δ′-Ti2N (I41/amd), S substituting for N, 1 in 10 by r²SCAN → substitutional energy 2.57 eV
Hf2Ni2AlSb (Fdd2), Sc substituting for Hf, 1 in 8 by HSE (remark: doubtful: it includes the strain energy of another functional's geometry) → substitutional energy 0.28 eV
monoclinic ordered Ba$_2$AsCl$_{0.5}$I$_{0.5}$ (P2/m), Se-for-Cl substitution, substitution level 1/4 by r2SCAN+rVV10 → substitutional energy 1.43 eV
orthorhombic YSc$_2$In$_3$N$_6$ (Pmmm), S-for-N substitution (next to 4 In and 2 Sc), substitution level 1/24 by PET-OMat-S+D3(BJ) (machine-learned potential) → substitutional energy 0.08 eV